Computed values

Formula & Symmetry & Method & Real part of the dielectric function at 633 nm & Imaginary part of the dielectric function at 633 nm \\
\hline
Zr2Be2Zn & Cmmm & r2SCAN meta-GGA & -2.7 & 21 \\
Sr$_3$Pd$_3$Cu$_2$ & Cmcm & r2SCAN meta-GGA & -1.3 & 12 \\
NdIr2Si2 & P4/nmm & r2SCAN meta-GGA & -1.2 & 15 \\
Hf$_2$Te$_3$ & P2$_1$/m & r²SCAN+rVV10 & 8.0 & 8.8 \\
Hf2MnZn & P4/mmm & r2SCAN meta-GGA & 12 & 23 \\
SrCuGaAl & R3m & r2SCAN meta-GGA & -2.4 & 11 \\
Ca$_2$Pt$_4$Si$_3$Sb & P$\bar{4}$m2 & r2SCAN meta-GGA & -10 & 13 \\
PrSn$_2$ & Cmmm & r2SCAN meta-GGA & -3.6 & 19 \\
Mg14GaAl & P-6m2 & r2SCAN meta-GGA & -34 & 13 \\
MgZn2-type KAg$_2$ & - & r2SCAN meta-GGA & -4.6 & 14 \\
Y4Ir2Ag & R-3m & r2SCAN meta-GGA & -3.0 & 15 \\
TaCoSi & Pnma & r2SCAN meta-GGA & 7.8 & 24 \\
CuAg2Zn6 & Cmmm & r2SCAN meta-GGA & -17 & 15 \\
Sc2Rh2Ga3Al & Cm & r2SCAN meta-GGA & -3.1 & 15 \\
Pd3InAl & P21/m & r2SCAN meta-GGA & -7.0 & 12 \\
YNi$_4$Ga & P$\bar{6}$m2 & r2SCAN meta-GGA & -9.6 & 20 \\
PtCu2Zn & I-4m2 & r2SCAN meta-GGA & -11 & 18 \\
Pt4CuAl3 & I4/mmm & r2SCAN meta-GGA & -4.4 & 12 \\
Ti$_2$NbGe$_6$ & C222 & r2SCAN meta-GGA & 9.1 & 28 \\
Ca$_2$CuGa$_7$ & P4mm & r2SCAN meta-GGA & -0.13 & 34 \\
Cu$_8$Sn & I4/mmm & r2SCAN meta-GGA & -12 & 5.3 \\
Mo5As4 & I4/m & r2SCAN meta-GGA & 6.4 & 20 \\
ScHfGa$_2$ & Amm2 & r2SCAN meta-GGA & 0.27 & 15 \\
Ti$_2$N & P$\bar{3}$m1 & r2SCAN meta-GGA & 2.7 & 21 \\
HoNi4Au & F-43m & r2SCAN meta-GGA & -10 & 25 \\
Pd$_9$Au$_2$Zn & P4/mmm & r2SCAN meta-GGA & -12 & 17 \\
Zr$_5$Si$_3$Bi & P6$_3$/mcm & r2SCAN meta-GGA & 0.06 & 23 \\
Y$_6$AuSe$_5$ & C2/m & r2SCAN meta-GGA & -3.0 & 9.3 \\
Mg$_4$In$_7$Sn & P$\bar{1}$ & r2SCAN meta-GGA & -41 & 21 \\
HoPd3S4 & Pm-3n & r2SCAN meta-GGA & 13 & 14 \\
Y$_2$Zn$_5$Al & Cmcm & r2SCAN meta-GGA & -6.2 & 15 \\
LaNi$_4$Cu$_8$ & I4/mmm & r2SCAN meta-GGA & -3.4 & 19 \\